Computed values

Within r2SCAN+rVV10, the BaSrZn₃(010) surface [Cmcm] (Ba-terminated, with Zn beneath) is found to have a surface energy of 0.30 J/m2. Within r2SCAN meta-GGA, the (210) surface of cubic SrHfO3 [Pm-3m] (ending in half a plane of SrO over HfO2) is found to have a surface energy of 1.49 J/m2. Within r2SCAN meta-GGA, the BaNi₂Ge₂(010) surface [Pnma] (terminated by half a plane of Ba, with Ge beneath) is found to have a surface energy of 0.76 J/m2. Within r2SCAN+U, the (112) surface of NaCr3O8 [C2/m] (ending in O over O) is found to have a surface energy of 0.45 J/m2. Within r2SCAN meta-GGA, the (11-20) surface of Sr3LaRhO6 [R-3c] (ending in 2 Sr over 2 O) is found to have a surface energy of 0.89 J/m2. the epsilon-Cu₃Sn(100) surface [Pmmn] (Cu₃Sn-terminated, with Cu₃Sn beneath) was studied in r2SCAN meta-GGA, where its surface energy equals 1.00 J/m2. the CaBi₂O₅(001) surface [Cmcm] (terminated by half a plane of CaO, with O beneath) was studied in r2SCAN meta-GGA, where its surface energy equals 0.39 J/m2. Within r2SCAN meta-GGA, the FeB(001) surface [Cmcm] (FeB-terminated, with FeB beneath) is found to have a surface energy of 3.18 J/m2. Within r2SCAN meta-GGA, the (100) surface plane of krauskopfite (BaSi₂O₄(OH)₂·2H₂O) (H-terminated, with half a plane of O₂H₂ and OH beneath) is found to have a surface energy of 0.34 J/m2. the NdPd₂Si₂(101) surface [I4/mmm] (terminated by half a plane of Nd, with Pd beneath) was studied in r2SCAN meta-GGA, where its surface energy equals 1.58 J/m2. Within r2SCAN meta-GGA, the (111) surface of L12 Fe3Pt [Pm-3m] (ending in Fe3Pt over Fe3Pt) is found to have a surface energy of 2.09 J/m2. Within r2SCAN meta-GGA, the CsCl-type HfRu(100) surface (terminated by half a plane of Ru, with Hf beneath) is found to have a surface energy of 2.70 J/m2. the Ca₄InGe₄(301̄) surface [C2/c] (Ca-terminated, with Ge beneath) was studied in r2SCAN meta-GGA, where its surface energy equals 0.72 J/m2. Within r2SCAN meta-GGA, the (0001) surface of Al8C3N4 [R-3m] (ending in Al over C) is found to have a surface energy of 1.14 J/m2. the Cu₅Zn₂Ga₂(510) surface [C2/m] (Ga-terminated, with Cu₅Zn₂ beneath) was studied in r2SCAN meta-GGA, where its surface energy equals 1.19 J/m2. Within r2SCAN meta-GGA, the Na₂Mg₂FeH₈(100) surface [Pbam] (terminated by 2 H, with H beneath) is found to have a surface energy of 0.61 J/m2.